DFT results

[transition-state theory on rev-vdW-DF2//r2SCAN+rVV10] hydroxylated α-Al2O3(0001), with 5.1 terminal OH and 5.1 bridging OH per nm², etch step *Al + *OH + HBr(g) → *Al-Br + H2O(g) (HBr turning OH into H2O), 1.37 nm² cell (remark: not checked against measurements; a barrierless path may exist; a higher saddle may lie on the way; other bonds change too; the products lie above the transition state; the saddle covers only a later part of the step): log10 of the barrier-crossing rate constant in s⁻¹ from the path's initial state at 25 °C = 10.3, log10 of the barrier-crossing rate constant in s⁻¹ from the path's initial state at 250 °C = 11.1, log10 of the barrier-crossing rate constant in s⁻¹ from the path's initial state at 600 °C = 11.6
[transition-state theory on HSE06-D3(BJ)//r2SCAN+rVV10] 2×1-reconstructed silicon (100) surface with each dimer capped by one OH and one H, every OH at the same end along the row, reaction O-H* + O-SiH(NMe2)2* → (O)2SiH(NMe2)* + HNMe2 (later ligand exchange; following O-H* + SiH(NMe2)3 → O-SiH(NMe2)2* + HNMe2; the grafted Si is bonded to one O of the surface), 1.18 nm² cell (remark: r2SCAN+rVV10 missed its lab check on barriers; may be largely strain): log₁₀(k/s⁻¹) for barrier crossing at 100 °C = -0.9, log₁₀(k/s⁻¹) for barrier crossing at 200 °C = 2.0, log₁₀(k/s⁻¹) for barrier crossing at 300 °C = 4.0, log₁₀(k/s⁻¹) for barrier crossing at 400 °C = 5.3